| Formula | Space group | Case | Method | Remark | Result | experimental value |
|---|---|---|---|---|---|---|
| tetragonal (P42/nmc) Hf0.5Zr0.5O2 with Al on 6.25% of the cation sites and H on 3.12% of the anion sites | - | stress-free, one quasi-random Hf15Zr15Al2O62H2 cell | PBEsol | not checked against measurements; the tetragonal cell is distorted, and is tetragonal only on average | shortest lattice parameter of the pseudocubic cell 5.049 angstrom; second-longest pseudocubic lattice parameter 5.058 angstrom; longest pseudocubic lattice parameter 5.192 angstrom | - |
| beta-Ga2O3 | C2/m, No. 12 | Ga-site Cd, charge 0, spin 1/2, on the Ga site with 6 O at a mean 2.00 Å, about C1 symmetry, nucleus: Ga with 6 O at 1.94 to 2.03 Å, 2.02 Å from the atom with the most spin | PBEsol on HSE06 geometries | the isotropic part lacks core polarization | ⁶⁹Ga isotropic hyperfine coupling -35.0 MHz; ⁶⁹Ga anisotropic hyperfine parameter b (A∥ = a + 2b) 0.09 MHz | - |
| orthorhombic Ni2Si | Pnma, No. 62 | - | r²SCAN | - | compression modulus 219 GPa | bulk modulus = 147 GPa (Pbnm, third-order Birch-Murnaghan fit to 75 GPa, X-ray diffraction) |
| rutile SnO2 | - | Sn-site Zn, charge +2, spin 2, about C2v symmetry, nucleus: Sn with 6 O at 2.01 to 2.16 Å, 2.16 Å from the atom with the most spin, mean of 2 alike | DD-PBE0 on HSE06 geometries | a lower, rearranged state exists | spin-up minus spin-down electron count in the atom's Voronoi cell -0.006 electrons | - |
| β-Si3N4(0001) covered with NH2 (6.0 nm⁻²) and NH (6.0 nm⁻²) | - | band of the skeletal bend at CH bonded to two C and Ru (mixed with the antisymmetric Ru-C stretch of CH bonded to two C and Ru; the lower in wavenumber of 2 such; 2 modes per cell) at the reacting site after the step N-H* + RuCp2 → N-Ru(C5H5)* + CpH, 1.5 nm² cell | r2SCAN+rVV10 | not checked against measurements; the product may have lower forms | IR intensity per cell from the dynamic dipole normal to the surface 0.9 km/mol | - |
| tetragonal GeO2 | - | Ge-site Cr, charge +1, spin 1/2, about D2h symmetry, nucleus: O with 1 Cr at 1.88 Å and 2 Ge at 1.91 Å, 1.88 Å from the atom with the most spin, mean of 2 alike | DD-PBE0 on HSE06 geometries | - | ¹⁷O hyperfine coupling (Axx + Ayy + Azz)/3 2.91 MHz; anisotropic ¹⁷O hyperfine coupling constant b (A∥ = a + 2b) -2.21 MHz; ¹⁷O quadrupole coupling constant 5.93 MHz; spin-up minus spin-down electron count in the atom's Voronoi cell -0.028 electrons | - |
| InSb:Be (F-43m, N_Be = 9.0×10²⁰ cm⁻³, 6.25% of In sites) | - | periodic array of neutral dopants, at the undoped r2SCAN+rVV10 lattice, no spin-orbit coupling | TASK on r2SCAN geometries | not checked against measurements | hole–dopant scattering potential (rms matrix element × cell volume) for states 0.68 Å⁻¹ apart and 0.27 eV from the band edge 5 eV Å³ | - |
| a free-standing (111) film of 6 cation layers cut from polar orthorhombic (Pca21) HfO2 | - | polar axis c, with 1 × (OH⁻ added on the positive face and H⁺ added on the negative face), doped with 2 Y for Hf and 1 O vacancy per 45 Å² cell, dopants in the outermost cation layer at the polarization's positive face | r2SCAN+rVV10 | not checked against measurements; includes a lasting rearrangement of the host; sensitive to the arrangement of H; the k-mesh can miss a band edge | ionization energy I at the face with positive polarization charge 5.94 eV; ionization potential (IP) of the negative polar face 6.30 eV; EA (positive polar face) 1.19 eV; EA (negative polar face) 1.56 eV; theoretical energy gap (counting any surface states) 4.74 eV | - |